HSE06 hybrid DFT run on SrGeSe2 [Pmn21] finished: computed band gap = 1.60 eV
HSE06 hybrid DFT run on U2NpN6 [C2/m] finished: computed band gap = 1.02 eV
HSE06 hybrid DFT run on Li2InVF6 [P1] finished: computed band gap = 3.26 eV
r2SCAN+rVV10 run on RbTlCl2 [P4/mmm] finished: computed band gap = 2.59 eV
HSE06 hybrid DFT run on C14H12F2N4S2 [P-1] finished: computed band gap = 3.81 eV
r2SCAN meta-GGA run on Sr2ZnTe2F2 [P-4m2] finished: computed band gap = 2.28 eV
HSE06 hybrid DFT run on MgNiPtO4 [Imma] finished: computed band gap = 2.39 eV
r2SCAN meta-GGA run on NiRh4CuIn2 [P4/mmm] finished: computed band gap = 0.00 eV
r2SCAN meta-GGA run on BaRh3As2 [C2/m] finished: computed band gap = 0.00 eV
r2SCAN meta-GGA run on YPS [Pnma] finished: computed band gap = 0.00 eV
HSE06 hybrid DFT run on orthorhombic nickel diselenide finished: computed band gap = 1.57 eV
r2SCAN meta-GGA run on Y2CuSn3 [Fmmm] finished: computed band gap = 0.00 eV
HSE06 hybrid DFT run on LaCdSbO [P4/nmm] finished: computed band gap = 1.33 eV
HSE06 hybrid DFT run on Ba2ThP2N6 [R-3m] finished: computed band gap = 2.77 eV
r2SCAN+rVV10 run on C2H14Cl2CuN10O14 [P-1] finished: computed band gap = 1.92 eV
HSE06 hybrid DFT run on LaMg2CrH8 [P-3m1] finished: computed band gap = 1.15 eV